We ran r²SCAN+rVV10 on Ra3Ba3Sb2N2 (No. 187) and found that its V/N is 34 A^3/atom.